Calculations on the Zn–Zn complex (Zn_{Si}–Zn_{Si}) in diamond cubic silicon (No. 227) (charge -1, spin 1/2, about C2h symmetry, nucleus: Si with 4 Si at 2.35 to 2.36 Å, 3.81 Å from the atom with the most spin, mean of 4 alike) with hybrid DFT (HSE06) (remark: probably depends on the cell's size; the isotropic part lacks core polarization) yield a smallest-magnitude principal value of the ²⁹Si hyperfine tensor of -2.32 MHz, a ²⁹Si principal hyperfine coupling constant (intermediate in magnitude) of -2.53 MHz and a largest-magnitude principal value of the ²⁹Si hyperfine tensor of -10.2 MHz.

Calculations on interstitial Fe in 4H-SiC (P63mc) (4H polytype, charge +1, spin 3/2, about C3v symmetry, nucleus: Si with 4 C at 1.88 to 1.90 Å, 3.87 Å from the atom with the most spin, mean of 3 alike) with hybrid DFT (HSE06) (remark: the isotropic part lacks core polarization) yield a smallest-magnitude principal value of the ²⁹Si hyperfine tensor of -4.79 MHz, a ²⁹Si principal hyperfine coupling constant (intermediate in magnitude) of -5.08 MHz and a largest-magnitude principal value of the ²⁹Si hyperfine tensor of -6.63 MHz.